{"formula": "Mg3SeTe2", "sg": "P3m1, #156", "xc": "HSEsol", "calculated band gap [eV]": 2.6}